Simulation summary

C2Cl4N3As (space group Cmcm); rVV10; calculated smallest direct gap: 2.382 eV